First-principles data

We ran AM05 on rhombohedral K3SbTe3 [R3m] (remark: doubtful) and found that its mean electronic relative permittivity is 5.580 and its long-wavelength refractive index (mean over directions) is 2.362.
We ran PBEsol on monoclinic K3NaSiCN4 [Cm] (remark: doubtful) and found that its mean electronic relative permittivity is 3.217 and its long-wavelength refractive index (mean over directions) is 1.794.
When monoclinic Cs2KRbAu2P2 [Pm] is calculated with r2SCAN (remark: doubtful), the mean electronic relative permittivity is 6.107 and the long-wavelength refractive index (mean over directions) is 2.471.
We ran PBEsol on monoclinic Cu2Al2SeSTe2 [C2] (uniaxially strained by +3% along [010]) (remark: doubtful) and found that its mean electronic relative permittivity is 9.202 and its long-wavelength refractive index (mean over directions) is 3.034.
When orthorhombic Ca4TiSiO8 [Cmmm] is calculated with PBEsol, the mean electronic relative permittivity is 4.510 and the long-wavelength refractive index (mean over directions) is 2.124.
When orthorhombic MgHf2O5 [Cmcm] is calculated with PBEsol, the mean electronic relative permittivity is 3.832 and the long-wavelength refractive index (mean over directions) is 1.958.
When HgMg3Te4 [Amm2] is calculated with LDA (remark: doubtful), the mean electronic relative permittivity is 7.410 and the long-wavelength refractive index (mean over directions) is 2.722.
When La2O3 [P42/mcm] is calculated with PBEsol, the mean electronic relative permittivity is 4.610 and the long-wavelength refractive index (mean over directions) is 2.147. In the lab, La2O3 (P-3m1) shows an electronic permittivity of 4 (from refractive index squared) and a refractive index of 1.89 (at 2000 nm).